Compound & Space group & System & Method & Median speed of the phonons responsible for heat conduction along the hardest heat-flow direction [km s⁻¹] & τ_median of heat carriers along the axis of smallest κ [ps] \\
\hline
KGd2CuS4 & Cmcm & absolute temperature 300 K & DFT (r2SCAN) & 1.6 & 25 \\
RbNa5Be8O11 & P-1 & absolute temperature 300 K & DFT (r2SCAN) & 1.9 & 2.7 \\